DFT results

threefold-coordinated Ge with two Si and one Ge neighbours and an unpaired dangling bond, near SiO2 on relaxed Si0.75Ge0.25(001), 1.4 Å into the Si0.75Ge0.25 from interface 1, total charge 0, reaction: Ge• + H2O → Ge-OH + H | r²SCAN+rVV10 (remark: one path at one site in one model; the released atom ends up bonded, not free; the products have a lower arrangement; not checked against measurements) | EFS relative to neutral DB + H2O(g) 0.67 eV
Si dangling bond back-bonded to three Si atoms near the HfSiO4/Si(001) interface, 0.5 Å into the Si from interface 2, the lower (001) face of Si against HfSiO4, total charge 0, reaction: Si• + H2O → Si-OH + H | r²SCAN+rVV10 (remark: one path at one site in one model; the released atom ends up bonded, not free; an end point may not be fully relaxed; the path dips below its end; not checked against measurements) | EFS relative to neutral DB + H2O(g) -0.66 eV
•Si≡Si3 defect near the SiO2/Si(001) interface in model 3, 0.8 Å into the Si from interface 2, total charge 0, reaction: Si• + H2O → Si-OH + H | r²SCAN (remark: one path at one site in one model; the bonds that change differ from those named; the released atom ends up bonded, not free; an end point may not be fully relaxed; the path dips below its end; the products have a lower arrangement; not checked against measurements) | EFS relative to neutral DB + H2O(g) -0.04 eV
threefold-coordinated Ge with two Si and one Ge neighbours and an unpaired dangling bond, near SiO2 on relaxed Si0.25Ge0.75(001), 0.9 Å into the Si0.25Ge0.75 from interface 1, total charge 0, reaction: Ge• + H2O → Ge-OH + H | HSE06 (remark: one path at one site in one model; the released atom ends up bonded, not free; the products have a lower arrangement; not checked against measurements) | EFS relative to neutral DB + H2O(g) 0.64 eV